At the HSE06 hybrid DFT level, P on O's site in α-NbO2 (space group I41/a) (on the 16f site with 3 Nb neighbours at a mean 2.04 Å) shows a shortest P–Nb bond length, q = +1 of 2.28 Å, an off-centre displacement of the P atom at charge +1 of 0.60 Å, a shortest P–Nb bond length, q = 0 of 2.29 Å, an off-centre displacement of the P atom at charge 0 of 0.72 Å, a shortest P–Nb bond length, q = -1 of 2.21 Å and an off-centre displacement of the P atom at charge -1 of 0.10 Å.